Formula	Symmetry	Case	Theory	Remark	Result
Ga6SSe5	Cm, no. 8	-	rVV10	-	hole effective mass (harmonic mean over directions) 0.145 m_e
CFeGaMn2	P4/mmm, no. 123	-	EV93	-	DOS near E_F (about ±0.4 eV) 0.819 states/eV per atom; spin polarization near the Fermi level -23.89 %; largest on-site spin moment 2.953 μB
orthorhombic perovskite NbO3Sr	-	-	DFT (r2SCAN)	-	enthalpy of formation -3.10 eV atom⁻¹
Ba2MgRuO6	Fm-3m	Sn substituting for Mg, 1 in 4	HISS	not the ground state	net magnetic moment of the simulation cell (spin only) 10 μB; largest on-site spin moment 1.862 μB